SnVSe₄, freestanding sheet | DFT-PBE | D(E) averaged from about 0.2 eV below to about 0.2 eV above E_F 0.476 states/eV per atom
trigonal Mg₂Au₃ (P3̄m1) | DFT-PBEsol | D(E) averaged from about 0.2 eV below to about 0.2 eV above E_F 0.344 states/eV per atom
trigonal Cd₃SSeTe (P3m1) | DFT-PBEsol | D(E) averaged from about 0.2 eV below to about 0.2 eV above E_F 0.210 states/eV per atom
rhombohedral MoV₂NbS₆ (R3), +1.5% biaxial strain in the (0001) plane | DFT-PBE | D(E) averaged from about 0.2 eV below to about 0.2 eV above E_F 0.614 states/eV per atom | spin polarization P close to the Fermi level 18.64 % | highest spin moment of any atom 0.935 Bohr magnetons
trigonal MoTi₂N₃ (P3̄m1) | SCAN | D(E) averaged from about 0.2 eV below to about 0.2 eV above E_F 0.497 states/eV per atom
hexagonal SnCd₂ (P6₃/mmc), at 6 GPa | DFT-PBE | D(E) averaged from about 0.2 eV below to about 0.2 eV above E_F 0.425 states/eV per atom
orthorhombic CdNb (Pmma), +0.5% biaxial strain in the (001) plane | DFT-r2SCAN | D(E) averaged from about 0.2 eV below to about 0.2 eV above E_F 0.726 states/eV per atom | average v_F 4.062 10⁵ m/s | elastic strain energy 0.539 meV atom⁻¹ | half-trace of the in-plane stress tensor (compression negative) 1.241 GPa
orthorhombic SnGeSi (Imm2) | DFT-r2SCAN | D(E) averaged from about 0.2 eV below to about 0.2 eV above E_F 0.041 states/eV per atom
cubic Co₄N (Pm3̄m) | DFT-r2SCAN | D(E) averaged from about 0.2 eV below to about 0.2 eV above E_F 0.971 states/eV per atom | spin polarization P close to the Fermi level -79.53 % | shear modulus (VRH average) 69.50 GPa | Young's modulus (Voigt–Reuss–Hill average) 189.5 GPa | C11 428.1 GPa | C12 132.1 GPa
monoclinic VTi₂Hf₂N₅ (C2/m), -1% biaxial strain in the (001) plane | DFT-r2SCAN | D(E) averaged from about 0.2 eV below to about 0.2 eV above E_F 0.333 states/eV per atom | elastic strain energy 4.050 meV atom⁻¹ | half-trace of the in-plane stress tensor (compression negative) -6.179 GPa
monoclinic NiPtTi₂Si₄ (Pm), +1% biaxial strain in the (010) plane, other dimensions held | PW91 | D(E) averaged from about 0.2 eV below to about 0.2 eV above E_F 0.616 states/eV per atom
hexagonal RhCuAs (P6̄2m) | DFT-PBEsol | D(E) averaged from about 0.2 eV below to about 0.2 eV above E_F 0.464 states/eV per atom